[DD-PBE0 on HSE06 geometries] baddeleyite-type HfO₂, complex of an indium-for-hafnium substitution and interstitial hydrogen, charge +1, spin 1/2, about C1 symmetry, nucleus: Hf with 7 O at 2.07 to 2.20 Å, 2.07 Å from the atom with the most spin: integrated spin magnetization in the atom's Voronoi volume = -0.017 electrons
[PBEsol on HSE06 geometries] 4H-SiC (P6₃mc), rhodium-for-silicon substitution, 4H polytype, charge -2, spin 3/2, on the hexagonal site of Si, about C3v symmetry, nucleus: Si with 4 C at 1.82 to 1.90 Å, 3.07 Å from the atom with the most spin, mean of 6 alike: integrated spin magnetization in the atom's Voronoi volume = 0.043 electrons